(10-11) hexagonal Al1 C2 Ta3 surface (No. 194), outermost layer C, subsurface Ta and AlC / r2SCAN / work function φ 4.54 eV
Ti3N (P6322), (0001) surface, ending in 3 Ti over N / r2SCAN / work function φ 4.59 eV
(10-11) CaCu5-type YbNi5 surface, outermost layer YbNi2, subsurface Ni / r2SCAN / work function φ 3.70 eV
(101) orthorhombic As1 Ce1 Rh1 surface (No. 62), outermost layer As, subsurface Rh / r2SCAN / work function φ 3.88 eV
Sc6N5 (C2/m), (10-1) surface, ending in Sc over Sc4N5 / r2SCAN / work function φ 2.50 eV
(010) orthorhombic Al1 Au3 Mg2 surface (No. 65), outermost layer Mg, subsurface Au / r2SCAN / work function φ 3.99 eV
(100) tetragonal Hf1 N2 Sc1 surface (No. 123), outermost layer a half layer of HfN, subsurface ScN / r2SCAN / work function φ 2.09 eV
(010) orthorhombic C1 Ga1 Ti3 surface (No. 63), outermost layer 2 Ti, subsurface Ti / r2SCAN / work function φ 3.72 eV
(11-21) hexagonal Ge1 Pd1 Ti1 surface (No. 189), outermost layer PdGe, subsurface Ti / r2SCAN / work function φ 4.50 eV
(001) tetragonal Co4 Ga5 Mn1 surface (No. 123), outermost layer a half layer of Mn, subsurface Ga / r2SCAN / work function φ 3.98 eV
(110) monoclinic Ag1 Au4 Mg1 surface (No. 12), outermost layer a half layer of Ag, subsurface Au / r2SCAN / work function φ 4.53 eV
(10-11) rhombohedral B6 Ca1 Ni12 surface (No. 166), outermost layer a half layer of Ca, subsurface 2 Ni / r2SCAN / work function φ 3.87 eV
(10-10) zeta-Cu10Sn3 surface (No. 176), outermost layer Sn, subsurface Cu5Sn / r2SCAN / work function φ 4.70 eV
(0001) hexagonal Cu4 Ni1 Y1 surface (No. 187), outermost layer YNiCu, subsurface 3 Cu / r2SCAN / work function φ 4.05 eV
LaPt2In (P63/mmc), (0001) surface, ending in half a plane of In over Pt / r2SCAN / work function φ 4.01 eV
(0001) Ta4AlC3 MAX phase surface, outermost layer Ta, subsurface C / r2SCAN / work function φ 5.20 eV